{"formula": "In-Zn-O in the amorphous phase (In:Zn at. ratio 1:2)", "case": "O atom (bonded to 2 In and 2 Zn; 3.25 Å from the defect) at interstitial H (charge +1; as a hydroxyl; nearest metals Zn at 2.3 Å, In at 2.5 Å, In at 2.6 Å, In at 2.8 Å and In at 2.9 Å)", "xc": "r2SCAN", "remark": "not checked against measurements; a learned potential made the glass; without the cell's charged background, about 0.2 eV higher per unit of positive charge; with the core hole its sign may differ", "initial-state O 1s binding-energy shift (relative to its element's mean in the defect-free film) [eV]": 0.09, "initial-state O 1s binding-energy shift (relative to the same atom without the defect) [eV]": -0.05}
{"formula": "amorphous InGaZnO4 (cooled at 3 K/ps)", "case": "O atom (bonded to 2 In and 1 Ga; 3.76 Å from the defect) at an O vacancy with one H 2.2 Å away (charge -1; as H on metal; the missing O was bonded to 2 Ga and 1 Zn; the metals nearest to the vacant site are Ga at 1.6 Å, Ga at 1.6 Å, Zn at 2.1 Å, Ga at 3.2 Å and Zn at 3.4 Å)", "xc": "r2SCAN", "remark": "not checked against measurements; a learned potential made the glass; metals trap two of the electrons, and in HSE06 such forms are almost never as stable as charge +1; without the cell's charged background, about 0.2 eV higher per unit of positive charge; with the core hole its sign may differ", "initial-state O 1s binding-energy shift (relative to its element's mean in the defect-free film) [eV]": -0.21, "initial-state O 1s binding-energy shift (relative to the same atom without the defect) [eV]": -0.01}
{"formula": "amorphous In-Ga-Zn-O (In:Ga:Zn = 3:1:2)", "case": "O atom (bonded to 1 In and 2 Zn; 3.50 Å from the defect) at an O vacancy (charge 0; the missing O was bonded to 3 In and 1 Ga; nearest metals In at 1.9 Å, In at 2.1 Å, In at 2.3 Å, Ga at 2.9 Å and Zn at 3.3 Å)", "xc": "r2SCAN", "remark": "not checked against measurements; a learned potential made the glass; with the core hole its sign may differ", "initial-state O 1s binding-energy shift (relative to its element's mean in the defect-free film) [eV]": -0.37, "initial-state O 1s binding-energy shift (relative to the same atom without the defect) [eV]": -0.05}
{"formula": "amorphous Ga-Zn oxide (Ga:Zn = 2:1)", "case": "O atom (bonded to 2 Ga and 1 Zn; 3.02 Å from the defect) at an O vacancy (charge 0; the missing O was bonded to 2 Ga and 1 Zn; nearest metals Zn at 1.3 Å, Ga at 1.6 Å, Ga at 2.8 Å, Ga at 3.2 Å and Ga at 3.5 Å)", "xc": "r2SCAN", "remark": "not checked against measurements; a learned potential made the glass; includes a lasting rearrangement of the glass; with the core hole its sign may differ", "initial-state O 1s binding-energy shift (relative to its element's mean in the defect-free film) [eV]": 0.20, "initial-state O 1s binding-energy shift (relative to the same atom without the defect) [eV]": -0.09}
{"formula": "amorphous In-Ga-Zn-O (In:Ga:Zn = 3:2:1)", "case": "O atom (bonded to 1 In and 2 Ga; 2.56 Å from the defect) at interstitial H (charge -1; as H on metal; nearest metals In at 1.8 Å, Ga at 2.4 Å, Ga at 2.9 Å, In at 2.9 Å and Zn at 3.0 Å)", "xc": "r2SCAN", "remark": "not checked against measurements; a learned potential made the glass; usually not the lowest form at this charge; without the cell's charged background, about 0.2 eV higher per unit of positive charge; with the core hole its sign may differ", "initial-state O 1s binding-energy shift (relative to its element's mean in the defect-free film) [eV]": 0.06, "initial-state O 1s binding-energy shift (relative to the same atom without the defect) [eV]": -0.01}
{"formula": "amorphous-phase Ga2O3", "case": "O atom (bonded to 3 Ga; 3.91 Å from the defect) at interstitial H (charge -1; as a hydroxyl; nearest metals Ga at 2.4 Å, Ga at 2.5 Å, Ga at 2.8 Å, Ga at 3.0 Å and Ga at 3.0 Å)", "xc": "r2SCAN", "remark": "not checked against measurements; a learned potential made the glass; metals trap two of the electrons; includes a lasting rearrangement of the glass; without the cell's charged background, about 0.2 eV higher per unit of positive charge; with the core hole its sign may differ", "initial-state O 1s binding-energy shift (relative to its element's mean in the defect-free film) [eV]": -0.47, "initial-state O 1s binding-energy shift (relative to the same atom without the defect) [eV]": -0.25}
{"formula": "amorphous In-Ga-Zn-O (In:Ga:Zn = 2:1:3)", "case": "O atom (bonded to 2 In and 2 Zn; to 2 In and 1 Zn without the defect; 3.02 Å from the defect) at interstitial H (charge -1; as a hydroxyl; nearest metals Zn at 2.5 Å, Zn at 2.5 Å, In at 2.7 Å, Ga at 2.7 Å and Zn at 3.2 Å)", "xc": "r2SCAN", "remark": "not checked against measurements; a learned potential made the glass; it may ionize in a larger cell; metals trap two of the electrons, and in HSE06 such forms are almost never as stable as charge +1; without the cell's charged background, about 0.2 eV higher per unit of positive charge; with the core hole its sign may differ", "initial-state O 1s binding-energy shift (relative to its element's mean in the defect-free film) [eV]": -0.26, "initial-state O 1s binding-energy shift (relative to the same atom without the defect) [eV]": -0.51}
{"formula": "In-Zn-O in the amorphous phase (In:Zn at. ratio 5:1)", "case": "O atom (bonded to 4 In; 3.62 Å from the defect) at interstitial H (charge -1; as a hydroxyl; nearest metals In at 2.6 Å, In at 2.8 Å, In at 2.8 Å, In at 2.8 Å and In at 2.8 Å)", "xc": "r2SCAN", "remark": "not checked against measurements; a learned potential made the glass; it may ionize in a larger cell; metals trap two of the electrons, and in HSE06 such forms are almost never as stable as charge +1; includes a lasting rearrangement of the glass; without the cell's charged background, about 0.2 eV higher per unit of positive charge; with the core hole its sign may differ", "initial-state O 1s binding-energy shift (relative to its element's mean in the defect-free film) [eV]": -0.32, "initial-state O 1s binding-energy shift (relative to the same atom without the defect) [eV]": -0.34}